Computed values

crystal; space group; case; method; remark; result
α-cristobalite SiO2(101) slab bearing 4.9 single silanols (≡Si-OH) per square nanometer of surface; -; band of the O-H stretch of hydrogen-bonded OH bonded to Hf and Si (one mode per cell) at the reacting site before the step O-HfCl3* + NH3 → O-HfCl2(NH2)* + HCl (earlier: HfCl4 binds at O-H and loses Cl as HCl), 1.6 nm² cell; DFT (PBEsol); such values missed their lab check in r2SCAN+rVV10; harmonic frequency 3267 cm^-1
bare Pt(111); -; "tricarbonyl(trimethylenemethane)ruthenium adsorbed on a full inhibitor layer of (dimethylamino)trimethylsilane (bound by SiMe3(NMe2) → SiC5H14N* + ½ H2; 1.8 per nm²), less one molecule per cell,, 1.67 nm² cell"; optB88-vdW//r2SCAN+rVV10; not checked against measurements; adsorption energy for molecular (undissociated) adsorption, negative if favorable -3.52 eV
NiSi2; Fm-3m; Al on Ni's site; DFT (r2SCAN); not checked against measurements; "Ω_rel 13.2 Å³; biaxial strain coefficient of the formation energy, (001) plane, tensile strain positive -82 meV/%; slope of defect formation energy vs. axial tensile strain, uniaxial stress in the [100] direction -24 meV/%"
GaInO4Zn; P2/m; fluorine interstitial defect, Ga and Zn ordered in rows, charge 0, spin 1/2, about Cs symmetry, nucleus: In with 6 O at 2.16 to 2.25 Å, 5.15 Å from the atom with the most spin; DD-PBE0 on HSE06 geometries; -; "quadrupolar coupling constant C_Q of ¹¹⁵In 207 MHz; site spin magnetisation (Voronoi-cell integration) -0.001 electrons"